Calculations on Pca2₁ Hf₀.₅Zr₀.₅O₂ with 3.12% Ba on cation sites, compensated by vacancies on 1.56% of O sites (clamped to the polar phase's (111) plane at 0% biaxial strain, in its own lowest orientation, one quasi-random Zr16Hf15BaO63 cell) with r2SCAN+rVV10 yield an effective coordination number of Ba of 7.0, a mean bond length of Ba of 2.596 Å, an effective coordination number of Hf of 6.7, a mean bond length of Hf of 2.129 Å, an effective coordination number of Zr of 6.6 and a mean bond length of Zr of 2.143 Å.